First-principles data

When a Ga atom (neighbours O at 1.88, 1.89, 1.95, 1.99 and 2.09 Å; nearest metal Zn at 3.08 Å; 2.48 Å from the defect) at interstitial H (charge +1; as a hydroxyl; nearest metals Ga at 2.4 Å, Ga at 2.5 Å, Zn at 2.7 Å, Ga at 3.0 Å and Ga at 3.1 Å) in amorphous form of InGaZnO4 is calculated with r2SCAN ΔSCF (remark: not checked against measurements; a learned potential made the glass; without the cell's charged background, about 0.2 eV higher per unit of positive charge), the gallium 2p core-level binding energy minus its mean value in the film without defects is 0.42 eV.